DFT results

aqueous Ga-N scission with H₂PO₄⁻ as the etching species (Ga(OH)₂(H₂O)-NHGa(OH)₂(H₂O) cluster for GaN), microsolvated by 3 extra waters, 1 mol/L etchant, metal binds the entering ligand first | ωB97M-V/C-PCM//B3LYP-D4 (remark: this method missed its lab check; includes the metal's uptake of water; the metal may hold too few waters; forms with a further bridge, which can be much lower, were left out) | ΔGRC relative to isolated reactants (T = 25 °C): -20.0 kJ mol⁻¹ | Gibbs free energy change at 25 °C from the separated reactants to transition state 1 (Ga-O bond-forming step): 5.5 kJ mol⁻¹ | ΔG(INT) relative to isolated reactants (bond unbroken, new metal-bound group other than H₂O, T = 25 °C): -39.8 kJ mol⁻¹ | ΔG_TS2 relative to the free reactants (Ga-N breaking, T = 25 °C): 2.7 kJ mol⁻¹ | ΔGPC relative to isolated reactants (T = 25 °C): -42.4 kJ mol⁻¹
aqueous-phase rupture of the Nb–N linkage in NbO(OH)₂-NHNbO(OH)₂, a molecular model of surface-oxidised niobium nitride, by H₂O₂ whose O–O bond stays unbroken, microsolvated by 3 extra waters, 1 mol/L etchant, metal binds the entering ligand first | LC-ωPBE-D3(BJ)/SMD//B3LYP-D4 (remark: this method missed its lab check; includes the metal's uptake of water; the metal may hold too few waters; forms with a further bridge, which can be much lower, were left out) | ΔGRC relative to isolated reactants (T = 25 °C): -57.3 kJ mol⁻¹ | Gibbs free energy change at 25 °C from the separated reactants to transition state 1 (Nb-O bond-forming step): -53.5 kJ mol⁻¹ | relative Gibbs energy of intermediate 1 (bond intact, new group other than H2O on the metal center, 25 °C, separated reactants = 0): -63.4 kJ mol⁻¹ | relative Gibbs energy ΔG of INT2 (bond uncleaved, incoming non-water group bound to the metal, 25 °C, separated reactants as zero): -45.0 kJ mol⁻¹ | ΔGPC relative to isolated reactants (T = 25 °C): -144.6 kJ mol⁻¹
Si-Si bond hydrolysis (Si cluster model: Si(SiH₃)(OH)₂-SiH₃, assisting ion: F⁻, solvent: water), extra explicit waters: 3, etchant: 1 M, mechanism: associative | LC-ωPBE-D3(BJ)/SMD//B3LYP-D4 (remark: this method missed its lab check) | ΔGRC relative to isolated reactants (T = 25 °C): 13.7 kJ mol⁻¹ | first transition-state free energy with respect to infinitely separated reactants (silicon–oxygen bond formation and hydrogen transfer, 25 °C): 74.1 kJ mol⁻¹ | Gibbs free energy of the first intermediate (adduct) relative to the separated reactants at 25 °C: 71.8 kJ mol⁻¹ | ΔG‡ of TS2 (Si–Si scission, 25 °C) measured from the separated reactants: 82.7 kJ mol⁻¹ | relative free energy of the bond-cleaved second intermediate bearing a new group on its center (25 °C, sum of isolated reactants set to zero): 60.9 kJ mol⁻¹ | Gibbs free energy of TS3 (2 H transfers) relative to the separated reactants at 25 °C: 58.5 kJ mol⁻¹
aqueous-phase attack of the HF₂⁻ ion that cleaves the Si–N bond of Si(NH₂)₃-NH₂ (a cluster representing silicon nitride), extra explicit waters: 3, etchant: 1 M, mechanism: associative | DLPNO-CCSD(T)/CBS//B3LYP-D4 plus ωB97M-V/SMD solvation (remark: this method missed its lab check) | ΔGRC relative to isolated reactants (T = 25 °C): 24.7 kJ mol⁻¹ | Gibbs free energy change at 25 °C from the separated reactants to transition state 1 (Si-F bond-forming step): 38.1 kJ mol⁻¹ | Gibbs free energy of the first intermediate (adduct) relative to the separated reactants at 25 °C: -23.3 kJ mol⁻¹ | relative Gibbs energy of the adduct INT2 (25 °C, separated reactants as zero): -23.2 kJ mol⁻¹ | ΔG_TS2 relative to the free reactants (Si-N breaking, T = 25 °C): 1.0 kJ mol⁻¹ | ΔGPC relative to isolated reactants (T = 25 °C): -64.7 kJ mol⁻¹
wet-etch step in which H₃PO₄ in water breaks the Nb-O bond of the Nb₂O₅ cluster model NbO(OH)₂-ONbO(OH)₂, microsolvated by 3 extra waters, 1 mol/L etchant, metal binds the entering ligand first | LC-ωPBE-D3(BJ)/SMD//B3LYP-D4 (remark: this method missed its lab check; includes the metal's uptake of water; the metal may hold too few waters; forms with a further bridge, which can be much lower, were left out) | ΔGRC relative to isolated reactants (T = 25 °C): 7.3 kJ mol⁻¹ | Gibbs free energy change at 25 °C from the separated reactants to transition state 1 (Nb-O bond-forming step): 12.2 kJ mol⁻¹ | relative Gibbs energy of intermediate 1 (bond intact, new group other than H2O on the metal center, 25 °C, separated reactants = 0): -7.6 kJ mol⁻¹ | relative Gibbs energy ΔG of INT2 (bond uncleaved, incoming non-water group bound to the metal, 25 °C, separated reactants as zero): -49.8 kJ mol⁻¹ | Gibbs free energy of TS3 (2 H transfers) relative to the separated reactants at 25 °C: -29.9 kJ mol⁻¹ | ΔG(separated reactants → Int3, 25 °C) with the bond unbroken and a new metal-bound group other than H₂O: -31.1 kJ mol⁻¹
the aqueous cleavage of the Si-C bond of SiF3-CH(SiH3)2 (a cluster model of SiC or SiCO) by water, 3 further explicit waters, in pure water, associative path | ωB97M-V/SMD//B3LYP-D4 (remark: this method missed its lab check) | ΔGRC relative to isolated reactants (T = 25 °C): 19.4 kJ mol⁻¹ | Gibbs energy of the first transition state relative to the separated reactants (2 Si-O bonds form, 25 °C): 63.4 kJ/mol | ΔG(INT) vs. separated reactants (adduct, 25 °C): 34.6 kJ mol⁻¹ | Gibbs free energy of TS2 (Si–C bond cleavage with H transfer) relative to the separated reactants at 25 °C: 143.6 kJ mol⁻¹ | ΔGPC relative to isolated reactants (T = 25 °C): -52.2 kJ mol⁻¹
aqueous cleavage of the Si-N bond of Si(OSi(OH)3)(OH)2-NHSiH3 (a cluster model of nitride with silica on it) by F⁻, extra explicit waters: 3, etchant: 1 M, mechanism: associative | LC-ωPBE-D3(BJ)/SMD//B3LYP-D4 (remark: this method missed its lab check) | ΔGRC relative to isolated reactants (T = 25 °C): 5.7 kJ mol⁻¹ | Gibbs free energy change at 25 °C from the separated reactants to transition state 1 (Si-F bond-forming step): 38.1 kJ mol⁻¹ | Gibbs free energy of the first intermediate (adduct) relative to the separated reactants at 25 °C: 26.5 kJ mol⁻¹ | relative Gibbs energy of TS2 (2 H transfers, 25 °C, separated reactants = 0): 60.6 kJ mol⁻¹ | relative Gibbs energy of the adduct INT2 (25 °C, separated reactants as zero): 31.8 kJ mol⁻¹ | ΔG‡ for Si-N bond cleavage via TS3 measured from the separated reactants at 25 °C: 45.1 kJ mol⁻¹
wet-etch step in which aqueous HF₂⁻ cleaves SiH₃-Cl at the Si-Cl bond, extra explicit waters: 3, etchant: 1 M, mechanism: associative | LC-ωPBE-D3(BJ)/SMD//B3LYP-D4 (remark: this method missed its lab check) | ΔGRC relative to isolated reactants (T = 25 °C): 12.9 kJ mol⁻¹ | ΔG(INT) vs. separated reactants (adduct, 25 °C): -11.9 kJ mol⁻¹ | ΔGPC relative to isolated reactants (T = 25 °C): -20.8 kJ mol⁻¹
aqueous cleavage of the Ge-H bond of GeH(GeH3)2-H (a cluster model of germanium) by HF with H3O⁺, direct reaction with 1 M pre-associated etchant without forming an adduct, 3 extra explicit solvent waters | r2SCAN-D4/SMD//B3LYP-D4 (remark: this method missed its lab check) | ΔGRC relative to isolated reactants (T = 25 °C): 29.4 kJ mol⁻¹ | ΔG(separated reactants → TS) at 25 °C for Ge–H rupture accompanied by Ge–F formation and 3 H transfers: 121.1 kJ mol⁻¹ | ΔGPC relative to isolated reactants (T = 25 °C): 12.2 kJ mol⁻¹
aqueous Si(CH₂SiH₃)(OH)₂-CH₂SiH₃ + H₃O⁺ acid hydrolysis reaction (Si–C cleavage, cluster model of SiC or SiCO), extra explicit H2O: 3, etchant: 1 mol/L, pathway: direct, no adduct | PBE0-D3(BJ)/SMD//B3LYP-D4 (remark: this method missed its lab check; probably too high, as the hydronium must stay beside the bond) | ΔGRC relative to isolated reactants (T = 25 °C): 21.3 kJ mol⁻¹ | relative Gibbs free energy of transition state 1 (H transfer, 25 °C, separated reactants = 0): 148.5 kJ mol⁻¹ | relative Gibbs energy of the intermediate (bond unbroken, 25 °C, separated reactants = 0): 124.3 kJ mol⁻¹ | ΔGPC relative to isolated reactants (T = 25 °C): -40.4 kJ mol⁻¹
the aqueous cleavage of the Ga-P bond of Ga(OH)2(H2O)-PH2 (a cluster model of GaP) by HF, no further explicit waters, etchant at 1 mol/L, a path on which the metal first binds the new group | DLPNO-CCSD(T)/CBS//B3LYP-D4 plus ωB97M-V/SMD solvation (remark: this method missed its lab check; includes the metal's uptake of water; the metal may hold too few waters) | ΔGRC relative to isolated reactants (T = 25 °C): -1.8 kJ mol⁻¹ | first transition-state free energy with respect to infinitely separated reactants (gallium–fluorine bond formation and hydrogen transfer, 25 °C): 31.4 kJ mol⁻¹ | relative Gibbs energy of intermediate 1 (bond intact, new group other than H2O on the metal center, 25 °C, separated reactants = 0): -31.8 kJ mol⁻¹ | relative Gibbs energy of TS2 (2 H transfers, 25 °C, separated reactants = 0): 50.9 kJ mol⁻¹ | relative Gibbs energy ΔG of INT2 (bond uncleaved, incoming non-water group bound to the metal, 25 °C, separated reactants as zero): -18.6 kJ mol⁻¹ | ΔG‡ for Ga-P bond cleavage via TS3 measured from the separated reactants at 25 °C: 14.9 kJ mol⁻¹
the aqueous cleavage of the Ge-H bond of GeH(GeH3)2-H (a cluster model of germanium) by F⁻, 3 further explicit waters, etchant at 1 mol/L, direct path with no adduct | DLPNO-CCSD(T)/CBS//B3LYP-D4 plus ωB97M-V/SMD solvation (remark: this method missed its lab check) | ΔGRC relative to isolated reactants (T = 25 °C): 35.9 kJ mol⁻¹ | Gibbs free energy of activation for Ge–F bond formation, Ge–H bond cleavage and H transfer at 25 °C relative to the separated reactants: 192.9 kJ mol⁻¹ | ΔGPC relative to isolated reactants (T = 25 °C): 70.1 kJ mol⁻¹